Computed values

| compound | space group | case | functional | wavenumber of the lowest-lying optical phonon at the Brillouin zone centre (negative if imaginary) [cm⁻¹] |
|---|---|---|---|---|
| Mg2CdHgTe4 | P3m1 | -2% biaxial strain in the (0001) plane | PBEsol | 20.27 |
| TaRu2Si | P4/mmm | - | LDA | 134.0 |
| B19 TiPd | Pmma | - | optB88-vdW | 77.79 |
| Ag2 Cu1 Sb1 Te4 | I-42m | - | r2SCAN | 36.83 |